Computed values

compound, case, functional, remark, result
amorphous Al2O3 with 7.2 OH per 100 Å² of surface, "reaction O-H* + Ru(tmm)(CO)3 → O-Ru(CO)3(tmm·H)* (Ru(tmm)(CO)3 = tricarbonyl(trimethylenemethane)ruthenium) at a full inhibitor layer of ethanol (bound by EtOH + OH* → C2H5O* + H2O; 5.4 per nm²), surface cell area 1.11 nm², p = 10 Pa", transition-state theory on optB88-vdW//r2SCAN+rVV10, "not checked against measurements; from a constrained structure, not a true saddle; one patch of a glass that a learned potential made; the final products' energy is unknown; the slab has a lower form; with estimated vibrations", "log10 of the net rate per site in s⁻¹, ignoring competing reactions (150 °C) -48.3; log10 of the net rate per site in s⁻¹, ignoring competing reactions (250 °C) -39.4; log10 of the net rate per site in s⁻¹, ignoring competing reactions (350 °C) -33.4"
HfO2/nitrided-SiO2 gate stack on Si(001), O atom (bonded to 2 Si at 1.62 to 1.71 Å with an angle of 148°; 1.7 Å from the defect's centre; at the Si/SiO2 interface at the channel's lower face) at a Si dangling bond (backed by two Si and one O) (charge -1; at the Si/SiO2 interface at the channel's lower face) in a stack, HSE06 ΔSCF, atoms' shifts narrowly missed their lab check; one small model of the interface, core-level O 1s binding-energy shift (relative to the mean line inside the amorphous SiO2 on the channel's upper face without the defect) -2.00 eV